AgTlSnCl5F [P1] | DFT-LDA (remark: doubtful: it includes the strain energy of another functional's geometry) | mixing energy relative to AgTlSnF6 and AgTlSnCl6 in the P312 structure: -17.50 meV atom⁻¹